First-principles data

We ran ωB97M-V/SMD//B3LYP-D4 on the third transition state in the aqueous cleavage of the Si-N bond of Si(NH2)3-NH2 (a cluster model of silicon nitride) by HO2⁻ (keeping its O-O bond) (3 further explicit waters, etchant at 1 mol/L, associative path; at this point: Si-N breaks) and found that its Wiberg bond order between the central Si and the leaving N is 0.16, its IAO net charge q(Si) of the central atom is 1.75 e and its charge of the departing N atom in the intrinsic atomic orbital basis is -0.83 e.
When the third transition state in the aqueous cleavage of the Si-N bond of Si(NHSiH3)F2-NHSiH3 (a cluster model of silicon nitride) by F⁻ (3 further explicit waters, etchant at 1 mol/L, associative path; at this point: Si-F forms) is calculated with ωB97M-V/SMD//B3LYP-D4, the Wiberg bond order between the central Si and the leaving N is 0.43, the IAO net charge q(Si) of the central atom is 1.88 e, the charge of the departing N atom in the intrinsic atomic orbital basis is -0.95 e and the Wiberg bond order (WBO) of the forming silicon–fluorine bond is 0.12.
We ran ωB97M-V/SMD//B3LYP-D4 on the third intermediate in the aqueous cleavage of the Si-N bond of Si(NH2)2(OH)-NHSiH3 (a cluster model of silicon nitride) by NH3 (3 further explicit waters, etchant at 1 mol/L, associative path; at this point: adduct) and found that its Wiberg bond order between the central Si and the leaving N is 0.37, its IAO net charge q(Si) of the central atom is 1.71 e and its charge of the departing N atom in the intrinsic atomic orbital basis is -0.93 e.
We ran ωB97M-V/SMD//B3LYP-D4 on the second transition state in the aqueous cleavage of the Si-N bond of Si(SiH3)(NH2)2-NHSiH3 (a cluster model of silicon-rich nitride) by HF with H3O⁺ (3 further explicit waters, etchant at 1 mol/L, its parts already together, associative path; at this point: Si-O forms) and found that its Wiberg bond order between the central Si and the leaving N is 0.76, its IAO net charge q(Si) of the central atom is 1.39 e, its charge of the departing N atom in the intrinsic atomic orbital basis is -1.17 e and its Wiberg bond order (WBO) of the forming silicon–oxygen bond is 0.20.
We ran ωB97M-V/SMD//B3LYP-D4 on the fifth intermediate in the aqueous cleavage of the Si-N bond of Si(SiH3)(NH2)2-NHSiH3 (a cluster model of silicon-rich nitride) by HF (3 further explicit waters, etchant at 1 mol/L, associative path; at this point: adduct) and found that its Wiberg bond order between the central Si and the leaving N is 0.39, its IAO net charge q(Si) of the central atom is 1.47 e and its charge of the departing N atom in the intrinsic atomic orbital basis is -0.92 e.
We ran ωB97M-V/SMD//B3LYP-D4 on the fourth intermediate in the aqueous cleavage of the Si-N bond of Si(NH2)2(OH)-NHSiH3 (a cluster model of silicon nitride) by water (helped by F⁻) (3 further explicit waters, etchant at 1 mol/L, associative path; at this point: adduct) and found that its Wiberg bond order between the central Si and the leaving N is 0.37, its IAO net charge q(Si) of the central atom is 1.75 e and its charge of the departing N atom in the intrinsic atomic orbital basis is -0.95 e.
We ran ωB97M-V/SMD//B3LYP-D4 on the third transition state in the aqueous cleavage of the Si-N bond of Si(OH)3-NHCH3 (a cluster model of SiCN) by F⁻ (3 further explicit waters, etchant at 1 mol/L, associative path; at this point: H transfer) and found that its Wiberg bond order between the central Si and the leaving N is 0.38, its IAO net charge q(Si) of the central atom is 1.87 e and its charge of the departing N atom in the intrinsic atomic orbital basis is -0.61 e.
When the fourth intermediate in the aqueous cleavage of the Si-N bond of SiF3-N(SiH3)2 (a cluster model of silicon nitride) by water (helped by H2PO4⁻) (3 further explicit waters, etchant at 1 mol/L, associative path; at this point: adduct) is calculated with ωB97M-V/SMD//B3LYP-D4, the Wiberg bond order between the central Si and the leaving N is 0.42, the IAO net charge q(Si) of the central atom is 1.99 e, the charge of the departing N atom in the intrinsic atomic orbital basis is -1.11 e and the Si-O WBO (newly formed bond) is 0.75.
We ran ωB97M-V/SMD//B3LYP-D4 on the intermediate minimum along the reaction coordinate for Si–N scission by HF in the water-solvated SiCN model cluster Si(OH)₃-NHSi(CH₃)₃ (3 further explicit waters, etchant at 1 mol/L, associative path; at this point: adduct) and found that its Wiberg bond order between the central Si and the leaving N is 0.44, its IAO net charge q(Si) of the central atom is 1.90 e, its charge of the departing N atom in the intrinsic atomic orbital basis is -0.92 e and its Si-F WBO (newly formed bond) is 0.51.
We ran ωB97M-V/SMD//B3LYP-D4 on the second transition state in the aqueous cleavage of the Si-N bond of Si(NHSiH3)F2-NHSiH3 (a cluster model of silicon nitride) by acid hydrolysis with H3O⁺ (3 further explicit waters, etchant at 1 mol/L, associative path; at this point: H transfer) and found that its Wiberg bond order between the central Si and the leaving N is 0.51, its IAO net charge q(Si) of the central atom is 1.91 e and its charge of the departing N atom in the intrinsic atomic orbital basis is -0.95 e.
We ran ωB97M-V/SMD//B3LYP-D4 on the first transition structure in the reaction where the NH₂O⁻ anion cleaves the Si–N bond of Si(OH)₃–NHSiH₃ (a molecular model of silicon nitride) in water (3 further explicit waters, etchant at 1 mol/L, associative path; at this point: Si-O forms) and found that its Wiberg bond order between the central Si and the leaving N is 0.74, its IAO net charge q(Si) of the central atom is 1.83 e, its charge of the departing N atom in the intrinsic atomic orbital basis is -1.20 e and its Wiberg bond order (WBO) of the forming silicon–oxygen bond is 0.21.
We ran ωB97M-V/SMD//B3LYP-D4 on TS2 of aqueous Si-N scission by H₂F₃⁻ (silicon nitride modeled as the cluster Si(NHSiH₃)₂(OH)-NHSiH₃) (3 further explicit waters, etchant at 1 mol/L, associative path; at this point: Si-N breaks) and found that its Wiberg bond order between the central Si and the leaving N is 0.20, its IAO net charge q(Si) of the central atom is 1.83 e and its charge of the departing N atom in the intrinsic atomic orbital basis is -0.97 e.
We ran ωB97M-V/SMD//B3LYP-D4 on the second intermediate that forms as water, with the help of HF, splits the Si–N bond of the silicon nitride model cluster Si(NH₂)₃-N(SiH₃)₂ in aqueous solution (3 further explicit waters, etchant at 1 mol/L, associative path; at this point: adduct) and found that its Wiberg bond order between the central Si and the leaving N is 0.69, its IAO net charge q(Si) of the central atom is 1.71 e, its charge of the departing N atom in the intrinsic atomic orbital basis is -1.33 e and its Si-O WBO (newly formed bond) is 0.52.
We ran ωB97M-V/SMD//B3LYP-D4 on the fourth transition state in the aqueous cleavage of the Si-N bond of Si(NH2)2(OH)-NHSiH3 (a cluster model of silicon nitride) by HCl (3 further explicit waters, etchant at 1 mol/L, its parts already together, associative path; at this point: Si-N breaks and Si-Cl breaks) and found that its Wiberg bond order between the central Si and the leaving N is 0.17, its IAO net charge q(Si) of the central atom is 1.69 e and its charge of the departing N atom in the intrinsic atomic orbital basis is -0.98 e.
We ran ωB97M-V/SMD//B3LYP-D4 on the second transition state in the aqueous cleavage of the Si-N bond of Si(OH)3-NHSiH3 (a cluster model of silicon nitride) by water (helped by ethylenediamine) (3 further explicit waters, etchant at 1 mol/L, associative path; at this point: H transfer) and found that its Wiberg bond order between the central Si and the leaving N is 0.48, its IAO net charge q(Si) of the central atom is 1.82 e and its charge of the departing N atom in the intrinsic atomic orbital basis is -1.06 e.
When the first intermediate in the aqueous cleavage of the Si-N bond of SiH2(NH2)-NHSiH3 (a cluster model of hydrogen-rich nitride or polysilazane) by H3PO4 (3 further explicit waters, etchant at 1 mol/L, associative path; at this point: adduct) is calculated with ωB97M-V/SMD//B3LYP-D4, the Wiberg bond order between the central Si and the leaving N is 0.79, the IAO net charge q(Si) of the central atom is 1.26 e, the charge of the departing N atom in the intrinsic atomic orbital basis is -1.18 e and the Si-O WBO (newly formed bond) is 0.45.